{"formula": "CaRuRhAs2", "sg": "I-4m2", "xc": "r²SCAN", "⟨q_Bader⟩(Ca) [e]": 1.46, "⟨q_Bader⟩(Ru) [e]": -0.22, "⟨q_Bader⟩(Rh) [e]": -0.41, "⟨q_Bader⟩(As) [e]": -0.41}